First-principles data

Task: estimate the rev-vdW-DF2 result for the reaction RuO(C6H6)* → Ru(C6H6)* + O* on Ru(10-15) (remark: the barrier may be too low, as DFT didn't follow the whole path).
Answer: Ru-O distance in the transition state (breaking bond) 2.35 Å, magnitude of the transition state's imaginary frequency (rigid slab) 109 cm-1, net Bader charge on the adsorbate in the transition state -0.89 e and zero-point correction to the forward barrier 0.02 eV

Task: estimate the rev-vdW-DF2 result for the reaction Ru(CH3C(O)CC(CH3)O)(acac)2* → Ru(acac)2* + CH3C(O)CC(CH3)O* on Ru/Si-terminated CsCl-type RuSi(110) (acac: acetylacetonate).
Answer: Ru-O distance in the transition state (breaking bond) 2.63 Å, magnitude of the transition state's imaginary frequency (rigid slab) 73 cm-1, net Bader charge on the adsorbate in the transition state -1.74 e and zero-point correction to the forward barrier -0.03 eV

Q: What does rev-vdW-DF2 give for RuO4(ads) → RuO3(ads) + O(ads) on RuAl(100) (Al termination, Ru precoverage 22.3 nm⁻²) (lateral cell area: 1.07 nm²) (remark: the surface itself rearranges; the layer rearranges into a lower form than its reference; the layer is metastable)?
A: The Ru-O distance in the transition state (breaking bond) is 2.91 Å, the magnitude of the transition state's imaginary frequency (rigid slab) is 163 cm-1, the net Bader charge on the adsorbate in the transition state is -1.90 e and the zero-point correction to the forward barrier is -0.04 eV.